{"formula": "amorphous multicomponent oxide with In, Ga and Zn cations in a mole ratio of 1:2:1", "case": "O atom (bonded to 2 In, 1 Ga and 1 Zn at 1.84 to 2.59 Å), defect-free, melt-quenched sample 7", "xc": "DFT-r2SCAN", "remark": "such values missed their lab check; a learned potential made the glass", "quadrupole coupling C_Q of ¹⁷O [MHz]": 3.64, "field-gradient asymmetry η": 0.88}
{"formula": "(010) YF₃ surface", "case": "reaction Y* + 3 F* + 2 PMe3(g) → Y vacancy + YF3(PMe3)2(g) at a top Y atom (originally bonded to 8 F), 1.66 nm² slab cell", "xc": "rev-vdW-DF2//r2SCAN+rVV10", "remark": "not checked against measurements", "overall reaction energy per atom removed [eV]": 3.66}
{"formula": "wurtzite GaN", "sg": "P63mc", "case": "Al on Ga's site next to B on Ga's site, charge +1, spin 1/2, about Cs symmetry, nucleus: Ga with 4 N at 1.93 to 2.05 Å, 5.21 Å from the atom with the most spin", "xc": "DFT-HSE06", "remark": "the isotropic part lacks core polarization", "principal ⁶⁹Ga hyperfine value (smallest in size) [MHz]": -4.65, "principal ⁶⁹Ga hyperfine value (middle in size) [MHz]": -8.34, "principal ⁶⁹Ga hyperfine value (largest in size) [MHz]": -8.40}
{"formula": "short-circuited IrO₂(100)/Pca2_1-Hf₀.₅Zr₀.₅O₂(001)/IrO₂(100) heterostructure with each electrode terminated by its O plane", "case": "8 cation planes thick, ordered alloy, rutile IrO2 strained to fit the film, abrupt single-domain model, polarization counted from cubic fluorite, with 1/2 O removed for each outermost cation at its top interface, polarized toward the top interface, planes counted from the interface that the polarization points away from", "xc": "r2SCAN+rVV10", "remark": "not checked against measurements; an electrode reconstructed; the film became distorted at an interface", "mean cation Bader charge in cation plane 7 [e]": 2.66, "mean cation Bader charge in cation plane 8 [e]": 2.57}
{"formula": "a single S adatom on bare β-Si3N4(0001)", "xc": "DFT-PBEsol", "remark": "not checked against measurements; the adatom is metastable, as it's lower once it enters or rearranges the surface; the surface is metastable, as it has a lower form", "adsorption energy from the free atom (negative if bound) [eV]": -4.149}
{"formula": "hydrogen loss from adsorbed H₂O₂ (H₂O₂* → OOH* + H*) on the Ir(111) slab carrying 1.9 preadsorbed C5H4Me groups per nm²", "case": "slab cell with a surface area of 1.61 nm²", "xc": "harmonic transition-state theory on optB88-vdW//rev-vdW-DF2", "remark": "the same calculation in rev-vdW-DF2 missed its lab check on clean surfaces' barriers", "log10 of the forward rate constant in s⁻¹ (200 °C)": 9.7, "log10 of the forward rate constant in s⁻¹ (300 °C)": 10.2, "log10 of the forward rate constant in s⁻¹ (400 °C)": 10.5}
{"formula": "rutile GeO₂", "case": "As-Si pair (As_Ge–Si_Ge), charge -1, C2v symmetry, local vibrational mode: the only one, in a phonon gap", "xc": "RPBE at r2SCAN's lattice", "remark": "its lab check passed, but had no case like this; may lie within the host's longitudinal optical band", "harmonic wavenumber [cm-1]": 482}
{"formula": "cathodic half-reaction [Mn(NH₃)₅(H₂O)]³⁺ + e⁻ → [Mn(NH₃)₅(H₂O)]²⁺ in aqueous medium", "xc": "PBE0-D3(BJ)/SMD//B3LYP-D4 with 12 explicit outer waters", "remark": "the method's mean absolute error on like measurements is 0.19 V", "standard reduction potential vs SHE [V]": 0.85}
{"formula": "clean InP(111)A-2×2", "case": "reaction Si2H6(g) → SiH3* + SiH3* (dissociative adsorption; SiH3 goes to the In atom and SiH3 to the P atom) at two bonded surface atoms (bare In and bare P), 1.80 nm² cell", "xc": "transition-state theory on RPBE//r2SCAN+rVV10", "remark": "r2SCAN+rVV10 missed its lab check on barriers", "log10 of the rate of crossing the barrier in s⁻¹ (from the gas at 1 Torr, per free site, 400 °C)": -11.8, "log10 of the rate of crossing the barrier in s⁻¹ (from the gas at 1 Torr, per free site, 550 °C)": -9.3, "log10 of the rate of crossing the barrier in s⁻¹ (from the gas at 1 Torr, per free site, 700 °C)": -7.5}
{"formula": "Si-site-doped SiGe (F-43m) with 3.7×10²⁰ S atoms per cm³ (1.56% of that sublattice)", "case": "ordered alloy, periodic dopants (q = 0, site sym. -43m), undoped r2SCAN cell, w/o SOC", "xc": "TASK on r2SCAN geometries", "remark": "not checked against measurements; another form is close in energy, and other methods may prefer it; its carriers are neither clearly free nor bound", "shift of the valence band edge on doping (aligned at the host's cores) [eV]": -0.050, "spectral weight kept by the valence band edge [%]": 97, "share of the valence band edge on S [%]": 0.8}
{"formula": "amorphous ternary oxide containing gallium and zinc in a mole ratio of 1 to 1", "case": "O atom (bonded to 1 Ga and 3 Zn; 3.34 Å from the defect) (the higher in coupling of 2 such) at interstitial H (charge -1; as a hydroxyl; nearest metals Zn at 2.4 Å, Ga at 2.4 Å, Zn at 2.4 Å, Zn at 2.6 Å and Ga at 3.2 Å)", "xc": "HSE06 on r2SCAN geometries", "remark": "such values missed their lab check; a learned potential made the glass; metals trap two of the electrons; includes a lasting rearrangement of the glass; the sign means little, as η is near 1", "quadrupole coupling C_Q of ¹⁷O [MHz]": -2.17}
{"formula": "Pd₂Al₃", "sg": "P-3m1", "case": "suspended 1.03 nm diameter [10-10]-oriented nanowire, 38-atom Al₂₂Pd₁₆ repeat unit, axial transport at 300 K", "xc": "PBEsol on rescaled r2SCAN geometries", "remark": "not checked against measurements", "ballistic conductance (Fermi level shifted by -0.2 eV) [G₀]": 5.13, "ballistic conductance (Fermi level shifted by -0.1 eV) [G₀]": 3.12, "ballistic conductance (Fermi level shifted by +0.1 eV) [G₀]": 4.05, "ballistic conductance (Fermi level shifted by +0.2 eV) [G₀]": 4.78}
{"formula": "third transition state in the aqueous cleavage of the Si-Si bond of SiH(SiH3)2-SiH3 (a cluster model of silicon) by F⁻", "case": "1 further explicit water, etchant at 1 mol/L, associative path; at this point: Si-O forms and H transfer", "xc": "B3LYP-D4/C-PCM", "Si-Si distance (bond to the leaving group) [Å]": 4.494, "magnitude of the imaginary frequency [cm-1]": 907, "Si-O distance (forming bond) [Å]": 2.066, "angle between the forming bond and the bond to the leaving group [degrees]": 36}
{"formula": "amorphous ternary oxide containing indium and gallium in a mole ratio of 1 to 1", "case": "In atom (bonded to 6 O; 3.66 Å from the defect) at an O vacancy holding two H (charge 0; as two H on metals; the missing O was bonded to 3 In and 1 Ga; nearest metals In at 1.9 Å, In at 2.1 Å, Ga at 2.4 Å, In at 2.5 Å and In at 3.9 Å)", "xc": "DFT-r2SCAN", "remark": "such values missed their lab check, which had only other elements; a learned potential made the glass", "quadrupole coupling C_Q of ¹¹⁵In [MHz]": -81, "field-gradient asymmetry η": 0.64}
{"formula": "NH* + O* → OH* + N* on the mixed silicon–titanium-terminated (0001) surface of Ti₅Si₃", "xc": "harmonic transition-state theory on r2SCAN+rVV10//rev-vdW-DF2", "remark": "the same calculation in rev-vdW-DF2 missed its lab check on barriers; run without spin, with rev-vdW-DF2's change with spin added; the program warned about an electronic state; an adsorbed atom has sunk below the surface; a much lower path may exist", "log10 of the forward rate constant in s⁻¹ (200 °C, per site at unit coverages)": -23.8, "log10 of the forward rate constant in s⁻¹ (300 °C, per site at unit coverages)": -17.4, "log10 of the forward rate constant in s⁻¹ (400 °C, per site at unit coverages)": -12.9, "log10 of the backward rate constant in s⁻¹ (300 °C, per site at unit coverages)": -19.9}
{"formula": "SiO₂(101) (α-cristobalite, 4.9 single silanols/nm²)", "case": "band of the O-H stretch of hydrogen-bonded OH bonded to Hf and Si (one mode per cell) at the reacting site before the step O-HfCl3* + H2Se → O-HfCl2(SeH)* + HCl (earlier: HfCl4 binds at O-H and loses Cl as HCl), 1.6 nm² per periodic cell", "xc": "rev-vdW-DF2", "remark": "such values missed their lab check in r2SCAN+rVV10", "harmonic wavenumber [cm-1]": 3392}